We ran HSE06 on substitutional Al on the In site near the amorphous Al₂O₃/bixbyite In₂O₃(001) interface (6.6 Å inside the bixbyite In₂O₃ layer, measured from interface 1) (remark: one site in one model; this method missed its lab check) and found that its ε(+2/0) − E_VBM of bixbyite In₂O₃ is 1.02 eV.
We ran harmonic transition-state theory on rev-vdW-DF2 on the elementary step CO₂* → CO* + O* at the Al/Sc-terminated (111) surface of Al₃Sc (remark: this method missed its lab check on barriers) and found that its log10 of the rate constant of the forward reaction in s⁻¹ at 200 °C is 10.6, its log10 of the rate constant of the forward reaction in s⁻¹ at 300 °C is 11.2, its log10 of the rate constant of the forward reaction in s⁻¹ at 400 °C is 11.7, its log10 of the reverse rate constant in s⁻¹ at 300 °C, per site at unit coverages is -2.5 and its log10 of the reactive sticking coefficient at 300 °C is 0.0.